{"compound": "RhScO₃", "space_group": "R3c", "method": "hybrid DFT (HSE06)", "calculated VBM–CBM gap [eV]": 3.05}